DFT results

compound  symmetry  case  method  remark  result
Cd3GaN  Pm-3m  on the lattice of Zn3GaN  DFT (LDA)  -  DOS within ~0.2 eV of EF 0.406 states/eV per atom
Ta  Im-3m  -  DFT (LDA)  -  DOS within ~0.2 eV of EF 1.323 states/eV per atom; mean Fermi speed 6.142 10⁵ m/s
WTiO4  P-4m2  -  DFT (r2SCAN)  -  DOS within ~0.2 eV of EF 1.026 states/eV per atom; near-EF spin polarization 33.40 %; largest local magnetic moment (spin contribution) 0.442 μB
ordered PbTe0.5S0.5  P4/mmm  -  DFT (PBE)  doubtful  DOS within ~0.2 eV of EF 0.369 states/eV per atom; mean Fermi speed 6.485 10⁵ m/s